Within r2SCAN with semicore states, an O atom (bonded to 2 In and 1 Ga at 1.83 to 2.19 Å) in non-crystalline In–Ga–Zn oxide with [In]:[Ga]:[Zn] = 2:3:1 (quenched, defect-free, sample ID 3) (remark: such values missed their lab check; a learned potential made the glass) is found to have a quadrupole coupling C_Q of ¹⁷O of -2.15 MHz. Within RPBE//rev-vdW-DF2, the dissociation of adsorbed Al(CH₃)₂Cl into adsorbed Al(CH₃)₂ and Cl on CH₃-precovered Al/Ni-terminated NiAl(110) (7.5 CH₃/nm²) (surface cell area 0.94 nm²) (remark: the layer has a lower arrangement that the search missed; the barrier may be far too high, as the path may not begin at the reactant's lowest pose; the layer rearranges into a higher form than its reference, and a lower one may exist; any barrier to entering the layer is left out) is found to have an energy of the transition state relative to the gas-phase reactant of 1.92 eV. the reaction Ir(CH3C(O)CHC(CH2)O)* → Ir* + CH3C(O)CHC(CH2)O* on Ir(100) was studied in rev-vdW-DF2 (remark: this method puts whole depositions too far uphill), where its reaction energy (each species adsorbed separately) equals 0.03 eV. The reaction Al* + 3 F* + 2 Zn(C2H5)2(g) → Al vacancy + AlF(C2H5)2(g) + 2 ZnF(C2H5)(g) at a top Al atom (originally bonded to 6 F) on α-AlF3(01-12) at its sixfold site (1.92 nm² cell) was studied in r2SCAN+rVV10 (remark: this method missed its lab check on which materials etch), where its overall reaction energy per atom removed equals 7.13 eV. Within B3LYP-D4/C-PCM, TS1 (Ga(OH)₂(H₂O)-PH₂ + H₃PO₄, Ga–P cleavage, GaP cluster model, aq.) (no further explicit waters, etchant at 1 mol/L, a path on which the metal first binds the new group; at this point: Ga-O forms and H transfer) is found to have a Ga-P distance (bond to the leaving group) of 2.327 Å, a magnitude of the imaginary frequency of 361 cm-1, a Ga-O distance (forming bond) of 2.212 Å and an angle between the forming bond and the bond to the leaving group of 92 degrees. The reaction O-VO(OiPr)2* + H2O → O-V(OH)2(OiPr)2* (addition across a double bond; following O-H* + VO(OiPr)3 → O-VO(OiPr)2* + iPrOH; the grafted V is bonded to one O of the surface) on SiO₂(101) surface (α-cristobalite) bearing 4.9 OH/nm² as single silanols (1.63 nm² surface cell) was studied in transition-state theory on rev-vdW-DF2//r2SCAN+rVV10 (remark: not checked against measurements; a higher saddle may lie on the way), where its log10 of the rate of crossing the barrier in s⁻¹ (from the gas at 1 Torr, per free site, 100 °C) equals -3.1, its log10 of the rate of crossing the barrier in s⁻¹ (from the gas at 1 Torr, per free site, 200 °C) equals -2.2, its log10 of the rate of crossing the barrier in s⁻¹ (from the gas at 1 Torr, per free site, 300 °C) equals -1.7, its log10 of the rate of crossing the barrier in s⁻¹ (from the gas at 1 Torr, per free site, 400 °C) equals -1.3, its log10 of the rate constant of crossing the barrier in s⁻¹ (from the adsorbed state, 100 °C) equals -0.6 and its log10 of the rate constant of crossing the barrier in s⁻¹ (from the adsorbed state, 200 °C) equals 1.9. the reaction CHCHCCH* → C2H2* + CHC* on Hf/N-terminated HfN(100) was studied in harmonic transition-state theory on rev-vdW-DF2 (remark: this method missed its lab check on barriers), where its log10 of the forward rate constant in s⁻¹ (200 °C) equals -0.3, its log10 of the forward rate constant in s⁻¹ (300 °C) equals 2.1, its log10 of the forward rate constant in s⁻¹ (400 °C) equals 3.8 and its log10 of the backward rate constant in s⁻¹ (300 °C, per site at unit coverages) equals 7.3. The La–O complex (La_Al–Oᵢ) in alpha-alumina (charge 0, C1 symmetry, local vibrational mode: the 2nd highest of 2, mainly a stretch of Al-O) was studied in PBEsol at r2SCAN's lattice (remark: its lab check passed, but had no case like this; may lie within the host's longitudinal optical band), where its harmonic wavenumber equals 885 cm-1. Within r2SCAN-D4//ωB97X-D3(BJ), the gas-phase dissociative ionization e⁻ + Sc(NH2)(OiPr)2 → Sc(NH2)(OiPr)⁺ + OiPr + 2 e⁻ (remark: not checked against measurements) is found to have a thermochemical threshold energy at 0 K of 10.39 eV. Within LAK on r2SCAN geometries, a Zn atom (bonded to 4 O at 1.93 to 2.01 Å) in amorphous In-Zn oxide (In:Zn = 1:5) (defect-free, quenched sample 3) (remark: such values missed their lab check; a learned potential made the glass) is found to have a quadrupole coupling C_Q of ⁶⁷Zn of 21.0 MHz. A neutral N atom on Ge's site in Cl-covered Ge(110) (1.36 nm² cell) was studied in RPBE//r2SCAN+rVV10 (remark: r2SCAN+rVV10 missed its lab check; includes a rearrangement of the surface; includes the strain of a crowded layer; other bonds change too; the dopant has lost some of that site's bonds), where its segregation energy from the sixth atomic layer to the top atomic layer (negative if favourable) equals -0.71 eV. Cd on Ti's site in Ti2N (P42/mnm) (rich limits set by the pure elements or spontaneous vacancies, ignoring other compounds) was studied in PBEsol on r2SCAN geometries (remark: not checked against measurements), where its solution energy (Ti-rich, Cd from bulk Cd) equals 4.16 eV and its solution energy (N-rich, Cd from bulk Cd) equals 1.95 eV. Within r²SCAN, an O atom (bonded to 3 Ga; 3.00 Å from the defect) at an O vacancy (charge 0; the missing O was bonded to 2 Ga and 1 Zn; nearest metals Ga at 1.4 Å, Ga at 1.6 Å, Zn at 2.4 Å, Ga at 3.1 Å and Ga at 3.3 Å) in amorphous Ga-Zn oxide (Ga:Zn = 2:1) (remark: not checked against measurements; a learned potential made the glass; with the core hole its sign may differ) is found to have an initial-state O 1s binding-energy shift (relative to its element's mean in the defect-free film) of 0.34 eV and an initial-state O 1s binding-energy shift (relative to the same atom without the defect) of -0.16 eV. Within DD-PBE0 on HSE06 geometries, vanadium at the B position in boron nitride (#216) (charge -1, spin 3/2, about C3v symmetry, nucleus: V with 4 N at 1.85 to 1.86 Å, part of the defect and with the most spin) (remark: not checked against measurements) is found to have a quadrupole coupling eQVzz/h of ⁵¹V of 10.2 MHz. Within DD-PBE0 on r2SCAN geometries, Ga_i in a-SiCN:H ([H] = 21 at.%) (charge state 0, averaged over the lowest-energy site in each cell) (remark: not checked against measurements; the glass is a bond-switching model; the guest binds to a flaw of the glass in some cells; the glass settled further in some cells) is found to have a solution energy (against a free Ga atom) of -1.61 eV. Within r²SCAN, an O atom (bonded to 2 Ga and 1 Zn; 2.77 Å from the defect) at interstitial H (charge -1; as a hydroxyl; nearest metals Zn at 2.4 Å, Zn at 2.4 Å, Ga at 2.6 Å, In at 2.7 Å and Ga at 3.0 Å) in non-crystalline In–Ga–Zn oxide with [In]:[Ga]:[Zn] = 1:3:6 (remark: such values missed their lab check; a learned potential made the glass; metals trap two of the electrons, and in HSE06 such forms are almost never as stable as charge +1; includes a lasting rearrangement of the glass) is found to have a quadrupole coupling C_Q of ¹⁷O of 5.39 MHz and a field-gradient asymmetry η of 0.26.